Computed values

With HSE06, we obtain for lead zirconium oxide (PbZr7O16) [P1] a calculated VBM–CBM gap of 3.82 eV.
With HSE06, we obtain for Ga4SiC4 [P6_3mc] a calculated VBM–CBM gap of 1.68 eV.
Calculations on zinc titanium tin oxide (Zn8TiSn15O40) [Cm] with r²SCANh yield a calculated VBM–CBM gap of 2.81 eV.
Calculations on dysprosium nickel germanide (DyNiGe) [Pnma] with r2SCAN (remark: 4f levels left out) yield a calculated VBM–CBM gap of 0.00 eV.
With HSE06, we obtain for HgCd3Te4 [P-4m2] a calculated VBM–CBM gap of 1.11 eV. Measurements on Cd0.75Hg0.25Te (alloy, F-43m) find an optical gap of 1.15 eV (film, electrodeposited as x = 0.72, annealed at 300 C with Hg loss, optical absorption).
Calculations on Ag8Hg3PdGe4Te8S8 [C2] with HSE06 yield a calculated VBM–CBM gap of 0.13 eV.
Calculations on CaC2O2N2 [R3c] with r²SCAN+rVV10 yield a calculated VBM–CBM gap of 4.18 eV.
With HSE06, we obtain for SrTiSi2O7 [P2_1/c] a calculated VBM–CBM gap of 4.92 eV.
With G0W0 with spin-orbit coupling, we obtain for AgSbBr4 [P2/c] a calculated VBM–CBM gap of 3.46 eV.
Calculations on Sn6SiO8 [P6_3mc] with DD-RSH-CAM with spin-orbit coupling yield a calculated VBM–CBM gap of 3.01 eV.
With r2SCAN, we obtain for calcium palladium germanide (Ca3PdGe3) [Cmcm] a calculated VBM–CBM gap of 0.00 eV.
Calculations on gallium aluminum antimonide (GaAlSb2) [P-4m2] with HSE06+D3 yield a calculated VBM–CBM gap of 1.17 eV.